Computed values

SrAg4SbBi (R3m) by SevenNet-0 (machine-learned potential) (remark: without LO-TO splitting) => highest optical phonon frequency at Γ 120 cm^-1